| crystal | space group | method | result |
|---|---|---|---|
| Hf₂NiPd₃Al₂ | P3m1, no. 156 | r²SCAN | principal EFG component Vzz at the Ni site -2.37 ×10²¹ V/m²; nickel electric field gradient (EFG) asymmetry parameter 0.00; magnitude of e²qQ/h at the Ni site 9.28 MHz; highest Ni NQR frequency 4.64 MHz |
| Cs2HgCl | Cmcm | r2SCAN+rVV10 | principal EFG component Vzz at the Cl site -0.65 ×10²¹ V/m²; chlorine electric field gradient (EFG) asymmetry parameter 0.10; magnitude of e²qQ/h at the Cl site 1.29 MHz; highest Cl NQR frequency 0.644 MHz |
| SrTaSbO₆ | P3̄1c, no. 163 | r²SCAN | principal EFG component Vzz at the Sr site -1.72 ×10²¹ V/m²; strontium electric field gradient (EFG) asymmetry parameter 0.00; magnitude of e²qQ/h at the Sr site 12.7 MHz; highest Sr NQR frequency 2.11 MHz; principal EFG component Vzz at the Ta site 11.2 ×10²¹ V/m²; tantalum electric field gradient (EFG) asymmetry parameter 0.00 |
| Ta₂Ru₅AlB₂ | P4/mbm, no. 127 | r²SCAN | principal EFG component Vzz at the Ta site 10.2 ×10²¹ V/m²; tantalum electric field gradient (EFG) asymmetry parameter 0.09; magnitude of e²qQ/h at the Ta site 781 MHz; highest Ta NQR frequency 167 MHz; principal EFG component Vzz at the Al site 0.59 ×10²¹ V/m²; aluminum electric field gradient (EFG) asymmetry parameter 0.00 |
| CuMn5O12 | C2/m | r2SCAN+U+rVV10 | principal EFG component Vzz at the Cu site 9.48 ×10²¹ V/m²; copper electric field gradient (EFG) asymmetry parameter 0.43; magnitude of e²qQ/h at the Cu site 50.4 MHz; highest Cu NQR frequency 26.0 MHz |
| Ta₂Fe₅AlB₂ | P4/mbm, no. 127 | r²SCAN | principal EFG component Vzz at the Ta site 9.77 ×10²¹ V/m²; tantalum electric field gradient (EFG) asymmetry parameter 0.66; magnitude of e²qQ/h at the Ta site 749 MHz; highest Ta NQR frequency 153 MHz; principal EFG component Vzz at the Al site 0.42 ×10²¹ V/m²; aluminum electric field gradient (EFG) asymmetry parameter 0.00 |
| RbLiTlBi | R3m, no. 160 | r2SCAN+rVV10 | principal EFG component Vzz at the Rb site -1.10 ×10²¹ V/m²; rubidium electric field gradient (EFG) asymmetry parameter 0.00; magnitude of e²qQ/h at the Rb site 3.55 MHz; highest Rb NQR frequency 1.77 MHz; principal EFG component Vzz at the Li site 0.186 ×10²¹ V/m²; lithium electric field gradient (EFG) asymmetry parameter 0.00 |
| Tl₂AgLuCl₆ | P1̄, no. 2 | r2SCAN+rVV10 | principal EFG component Vzz at the Tl site -5.60 ×10²¹ V/m²; thallium electric field gradient (EFG) asymmetry parameter 0.22; principal EFG component Vzz at the Ag site 2.78 ×10²¹ V/m²; silver electric field gradient (EFG) asymmetry parameter 0.34; principal EFG component Vzz at the Lu site 2.22 ×10²¹ V/m²; lutetium electric field gradient (EFG) asymmetry parameter 0.15 |
| C10H11ClN2OS | P-1 | r2SCAN+rVV10 | principal EFG component Vzz at the O site -15.3 ×10²¹ V/m²; oxygen electric field gradient (EFG) asymmetry parameter 0.12; magnitude of e²qQ/h at the O site 9.45 MHz; highest O NQR frequency 2.83 MHz; principal EFG component Vzz at the S site 20.5 ×10²¹ V/m²; sulfur electric field gradient (EFG) asymmetry parameter 0.77 |
| C₁₆H₂₈N₁₀O₁₀Zn | P1̄, no. 2 | r2SCAN+rVV10 | principal EFG component Vzz at the Zn site -3.67 ×10²¹ V/m²; zinc electric field gradient (EFG) asymmetry parameter 0.43; magnitude of e²qQ/h at the Zn site 10.8 MHz; highest Zn NQR frequency 3.14 MHz |
| Ca5MgN | Immm | r2SCAN+rVV10 | principal EFG component Vzz at the Mg site 0.89 ×10²¹ V/m²; magnesium electric field gradient (EFG) asymmetry parameter 0.75; magnitude of e²qQ/h at the Mg site 4.29 MHz; highest Mg NQR frequency 1.18 MHz; principal EFG component Vzz at the N site 1.02 ×10²¹ V/m²; nitrogen electric field gradient (EFG) asymmetry parameter 0.51 |
| BaCu₂As₄ | Fddd, no. 70 | r²SCAN | principal EFG component Vzz at the Ba site 8.42 ×10²¹ V/m²; barium electric field gradient (EFG) asymmetry parameter 0.03; magnitude of e²qQ/h at the Ba site 48.0 MHz; highest Ba NQR frequency 24.0 MHz; principal EFG component Vzz at the Cu site 1.82 ×10²¹ V/m²; copper electric field gradient (EFG) asymmetry parameter 0.05 |
| K2U2O7 | P21/c | r²SCAN | principal EFG component Vzz at the K site -0.97 ×10²¹ V/m²; potassium electric field gradient (EFG) asymmetry parameter 0.97; magnitude of e²qQ/h at the K site 1.42 MHz; highest K NQR frequency 0.812 MHz; principal EFG component Vzz at the U site -65.6 ×10²¹ V/m²; uranium electric field gradient (EFG) asymmetry parameter 0.68 |
| Ca2GaGeAs | P21/m | r2SCAN+rVV10 | principal EFG component Vzz at the Ga site 13.4 ×10²¹ V/m²; gallium electric field gradient (EFG) asymmetry parameter 0.09; magnitude of e²qQ/h at the Ga site 55.4 MHz; highest Ga NQR frequency 27.7 MHz; principal EFG component Vzz at the Ge site -2.82 ×10²¹ V/m²; germanium electric field gradient (EFG) asymmetry parameter 0.24 |
| Ba₂Pt₃Sn₅ | Ibam, no. 72 | r²SCAN | principal EFG component Vzz at the Ba site 3.09 ×10²¹ V/m²; barium electric field gradient (EFG) asymmetry parameter 0.33; magnitude of e²qQ/h at the Ba site 17.7 MHz; highest Ba NQR frequency 8.99 MHz |
| GdZn₃ | Cmcm, no. 63 | r²SCAN | principal EFG component Vzz at the Gd site 4.79 ×10²¹ V/m²; gadolinium electric field gradient (EFG) asymmetry parameter 0.64; magnitude of e²qQ/h at the Gd site 147 MHz; highest Gd NQR frequency 78.4 MHz |
| AuAlO2 | R-3m | r²SCAN | principal EFG component Vzz at the Al site 1.38 ×10²¹ V/m²; aluminum electric field gradient (EFG) asymmetry parameter 0.00; magnitude of e²qQ/h at the Al site 4.88 MHz; highest Al NQR frequency 1.46 MHz; principal EFG component Vzz at the O site 5.52 ×10²¹ V/m²; oxygen electric field gradient (EFG) asymmetry parameter 0.00 |
| In₂HfI₂Cl₄ | C2/m, no. 12 | r2SCAN+rVV10 | principal EFG component Vzz at the Cl site 3.87 ×10²¹ V/m²; chlorine electric field gradient (EFG) asymmetry parameter 0.45; magnitude of e²qQ/h at the Cl site 7.64 MHz; highest Cl NQR frequency 3.95 MHz |
| Y₆PSe₃S₂ | C2/m, no. 12 | r²SCAN | principal EFG component Vzz at the P site -0.05 ×10²¹ V/m²; phosphorus electric field gradient (EFG) asymmetry parameter 0.87; principal EFG component Vzz at the S site 0.09 ×10²¹ V/m²; sulfur electric field gradient (EFG) asymmetry parameter 0.56; magnitude of e²qQ/h at the S site 0.158 MHz; highest S NQR frequency 0.083 MHz |
| Na₃Mn₂TiSe₆ | C2/m, no. 12 | r²SCAN | principal EFG component Vzz at the Mn site 0.34 ×10²¹ V/m²; manganese electric field gradient (EFG) asymmetry parameter 0.68; magnitude of e²qQ/h at the Mn site 2.69 MHz; highest Mn NQR frequency 0.750 MHz; principal EFG component Vzz at the Ti site -0.93 ×10²¹ V/m²; titanium electric field gradient (EFG) asymmetry parameter 0.13 |
| Zr₂Ni₉Ge | P4/mmm, no. 123 | r²SCAN | principal EFG component Vzz at the Zr site 0.82 ×10²¹ V/m²; zirconium electric field gradient (EFG) asymmetry parameter 0.00; magnitude of e²qQ/h at the Zr site 3.48 MHz; highest Zr NQR frequency 1.04 MHz; principal EFG component Vzz at the Ge site 0.24 ×10²¹ V/m²; germanium electric field gradient (EFG) asymmetry parameter 0.00 |
| Ag₂TiGeO₅ | Cmc2₁, no. 36 | r²SCAN | principal EFG component Vzz at the Ti site 3.57 ×10²¹ V/m²; titanium electric field gradient (EFG) asymmetry parameter 0.01; magnitude of e²qQ/h at the Ti site 21.3 MHz; highest Ti NQR frequency 4.57 MHz; principal EFG component Vzz at the Ge site -5.69 ×10²¹ V/m²; germanium electric field gradient (EFG) asymmetry parameter 0.19 |
| Zr₃NiRhIrAl₃ | P6̄, no. 174 | r²SCAN | principal EFG component Vzz at the Zr site 5.54 ×10²¹ V/m²; zirconium electric field gradient (EFG) asymmetry parameter 0.41; magnitude of e²qQ/h at the Zr site 23.6 MHz; highest Zr NQR frequency 6.86 MHz; principal EFG component Vzz at the Ni site 2.66 ×10²¹ V/m²; nickel electric field gradient (EFG) asymmetry parameter 0.00 |
| Zr₉Al₄O₃ | P6₃/mmc, no. 194 | r²SCAN | principal EFG component Vzz at the O site -1.01 ×10²¹ V/m²; oxygen electric field gradient (EFG) asymmetry parameter 0.02; magnitude of e²qQ/h at the O site 0.625 MHz; highest O NQR frequency 0.188 MHz |